## Zr in P63/mmc, Cu migration by the interstitial mechanism
optB86b-vdW on r2SCAN geometries results
remark: the same calculation in r2SCAN missed its lab check; a lower path may be missing
height of the highest saddle point above the substitutional configuration of the diffusing atom: 1.39 eV

## hexagonal Ti in P63/mmc, interstitial Ag diffusion
r2SCAN meta-GGA results
remark: this method missed its lab check
height of the highest saddle point above the substitutional configuration of the diffusing atom: 3.07 eV

## cubic W in Pm-3n, interstitial Ru diffusion
optB86b-vdW on r2SCAN geometries results
remark: the same calculation in r2SCAN missed its lab check
height of the highest saddle point above the substitutional configuration of the diffusing atom: 7.18 eV

## Ta in Im-3m, Co migration by the interstitial mechanism
RPBE on r2SCAN geometries results
remark: the same calculation in r2SCAN missed its lab check
height of the highest saddle point above the substitutional configuration of the diffusing atom: 2.43 eV